First-principles data

VTiGe₄ [F222], neutral titanium-site vacancy (v(Ti)), 36-atom cell, from the pure elements by vdW-DF-cx (remark: doubtful: it includes the strain energy of another functional's geometry) => defect formation enthalpy ΔH_f 2.5 eV
TaTiSi₄ [P2₁/m], neutral titanium-site vacancy (V(Ti)), 24-atom cell, from the pure elements by r2SCAN meta-GGA => defect formation enthalpy ΔH_f 2.0 eV